DFT results

tetragonal InGaN2 [P-4m2, #115], neutral point defect V_In, 32-atom cell, μ_i = μ_i(pure element) by MACE-MPA-0 (machine-learned potential) → formation energy 5.0 eV
MnFeGe2 [P21], (100) surface, 4.6 Å film by GGA-PBEsol → mean distance to the nearest neighbour 2.413 Å, distance between the film's outermost nuclei 3.302 Å, shortest distance between two atoms 2.405 Å